an O vacancy with added 2 F near the interface of orthorhombic Hf0.5Zr0.5O2(100) on amorphous SiO2 (0.3 Å into the orthorhombic Hf0.5Zr0.5O2 from interface 1) was studied in r2SCAN meta-GGA (remark: one site in one model; not checked against measurements), where its binding energy (positive if bound) relative to 2 free F atoms (charge +1 before and after) equals 9.14 eV, its binding energy (positive if bound) relative to 2 free F atoms (charge 0 before and after) equals 10.99 eV, its binding energy (positive if bound) relative to 2 free F atoms (Fermi level at mid-gap of orthorhombic Hf0.5Zr0.5O2) equals 9.37 eV and its binding energy (positive if bound) relative to 2 free F atoms (Fermi level at the CBM of orthorhombic Hf0.5Zr0.5O2) equals 10.54 eV.

Within HISS, V_O + 2 F near the a-Al2O3/a-InGaZnO4 interface (z = 6.4 Å into amorphous InGaZnO4, with z = 0 at interface 1) (remark: one site in one model; the defect moves or rebonds away from this site; a lower structure may be missing; not checked against measurements) is found to have a binding energy (positive if bound) relative to 2 free F atoms (Fermi level at the VBM of amorphous InGaZnO4) of 2.09 eV and a binding energy (positive if bound) relative to 2 free F atoms (Fermi level at mid-gap of amorphous InGaZnO4) of 5.64 eV.